Simulation summary

crystal	space group	functional	result
Li2CoCrO4	P2/m	r²SCAN+U shifted to the HSE06 gap	static refractive index n(0) 2.12; optical dielectric constant 4.49; index of refraction n for 589 nm light 2.19; long-wavelength birefringence 0.181; birefringence Δn at 589 nm 0.209; Abbe number (νd) 22
LaPtCrO6	P-31c	r²SCAN shifted to the HSE06 gap	static refractive index n(0) 3.08; optical dielectric constant 9.50; index of refraction n for 589 nm light 1.83; long-wavelength birefringence 0.756; birefringence Δn at 589 nm 0.602; direct-transition absorption onset at α = 1 × 10⁴ cm⁻¹ 1.07 eV